compound; system; functional; Sc displacement from the ideal lattice site [Å]
baddeleyite-type hafnium oxide; Sc_Hf, q = -1; r2SCAN; 0.02